Computed values

YSc2AlInN5 (C2/m) by DFT-r2SCAN (remark: doubtful) -> average electron effective mass 0.51 m₀
Ge3Cl8 (P21/c, #14) by rVV10 (remark: doubtful) -> average electron effective mass 2.42 m₀
Hf2MgO5 (Cmcm, #63) by DFT-r2SCAN (remark: doubtful) -> average electron effective mass 0.51 m₀
PtCaO3 (P6322, #182) by DFT (LDA) (remark: doubtful) -> average electron effective mass 1.75 m₀
Po2Bi2S (R-3m, #166), two-dimensional (2D) nanosheet, 1L by rev-vdW-DF2 -> average electron effective mass 0.06 m₀
In4Te3S (Fmm2, #42) by DFT-r2SCAN (remark: doubtful: the gap is so narrow that the bands may be inverted) -> average electron effective mass 0.49 m₀
Sb2Se3 (P21/c, #14) by r2SCAN+D3(BJ) -> average electron effective mass 0.37 m₀ [experiment: Sb2Se3 (Pnma): electron mass 2.2 m_e]
SnSSe (C2/c, #15) by r2SCAN+D3(BJ) (remark: doubtful) -> average electron effective mass 0.38 m₀
AuSr2N (R3m, #160) by DFT-r2SCAN -> average electron effective mass 0.25 m₀
Cd3MgS3Se (Cm, #8) by r2SCAN+rVV10 -> average electron effective mass 0.17 m₀
Sb2O3 (P21/c, #14) by DFT-r2SCAN -> average electron effective mass 0.87 m₀
Zn6HgCdTeSe7 (Cm, #8) by DFT-PBEsol -> average electron effective mass 0.06 m₀
Ga2ZnO4 spinel by DFT-r2SCAN -> average electron effective mass 0.26 m₀
BiGaO3 (Pmc21) by DFT (LDA) -> average electron effective mass 0.42 m₀
BiSbSeTe2 (R3m, #160) by rev-vdW-DF2 -> average electron effective mass 0.10 m₀
CsRbAgP (Ama2) by DFT-PBEsol -> average electron effective mass 0.49 m₀